Computed values

Task: estimate the r2SCAN+U+rVV10 result for TlPbVCl6 [P312].
Answer: mean atomic volume 30.0 Å³ per atom

Q: What does r2SCAN give for orthorhombic ordered Rb0.75Li0.25Pb [Cmcm]?
A: The conduction-band effective mass is 0.31 m₀.

Task: estimate the r2SCAN result for Sc3Zr3FeBi2 [P-62m].
Answer: ΔEf -0.40 eV per atom

Q: What does r2SCAN+U give for tetragonal CrRhO4 (chromium rhodium oxide) [I41md]?
A: The ε1 at 633 nm is 2.9 and the imaginary part of the dielectric function at 633 nm is 4.2.

Q: What does r2SCAN+rVV10 give for FeMo2O8(O2) [P-1]?
A: The ratio of bulk modulus to shear modulus is 1.60, the longitudinal speed of sound is 3.78 km/s, the sound velocity vT (shear mode) is 2.21 km/s, the mean sound speed is 2.45 km/s, the Debye temp. is 307 K and the κL,min is 0.81 W/m-K.

Q: What does r2SCAN give for cubic intermetallic Mg2ZrPd [F-43m]?
A: The mean atomic volume is 18.5 Å³ per atom.

Task: estimate the r2SCAN result for rock-salt protactinium mononitride.
Answer: Pa 6d PDOS per atom integrated over occupied states 2.2, DOS-weighted average of E − EF over occupied Pa 6d states -3.31 eV, Pa 5f PDOS per atom integrated over occupied states 1.6, DOS-weighted average of E − EF over occupied Pa 5f states -1.86 eV, N 2p PDOS per atom integrated over occupied states 3.7 and DOS-weighted average of E − EF over occupied N 2p states -4.30 eV

Q: What does r2SCAN give for rhombohedral intermetallic Ca3LaIn4 [R-3m]?
A: The unscreened plasma frequency is 4.23 eV, the square root of the mean-square Fermi velocity is 6.22 ×10⁵ m/s, the product of electrical resistivity ρ and carrier mean free path λ is 18.1 ×10⁻¹⁶ Ω m², the lowest plasma frequency ωp is 4.14 eV, the largest principal plasma frequency is 4.41 eV and the product of resistivity and electron mean free path along the most favourable axis is 17.0 ×10⁻¹⁶ Ω m².

Q: What does r2SCAN shifted to the HSE06 gap give for trigonal InGdTeO6 [P312]?
A: The static refractive index n(0) is 1.89, the optical permittivity ε_opt is 3.58, the real refractive index (589 nm) is 1.92, the double refraction at long wavelengths is 0.042, the birefringence at 589 nm is 0.043 and the Abbe number is 43.

Task: estimate the r2SCAN+rVV10 shifted to the HSE06 gap result for monoclinic C5H5CoN2S2 [P21/c].
Answer: static refractive index n(0) 2.07, optical permittivity ε_opt 4.29, real refractive index (589 nm) 2.20, double refraction at long wavelengths 0.465, birefringence at 589 nm 0.603 and Abbe number 8.9

Task: estimate the r2SCAN result for trigonal KPdCr2O8 (potassium palladium chromium oxide) [P-3].
Answer: closest Cr–O contact distance 1.60 angstrom, closest Pd–O contact distance 2.04 angstrom and closest K–O contact distance 2.97 angstrom

Q: What does r2SCAN give for monoclinic intermetallic Ba2SrPt2 [C2/m]?
A: The Im ε_inter at ħω = 3 eV is 9.0 and the Im ε_inter at ħω = 5 eV is 4.6.